Calculated properties

| Crystal | Symmetry | Method | Colour CIELAB (L*) | Colour CIELAB (a*) | Colour CIELAB (b*) | Colour CIELAB (C*) |
|---|---|---|---|---|---|---|
| C1 Ga2 Ru2 Sr1 | P4/mmm, tetragonal | r²SCAN | 75 | 3 | 6 | 6 |
| Ag1 Sn1 | P2₁/m, monoclinic | r²SCAN | 88 | 0.00 | 1 | 1 |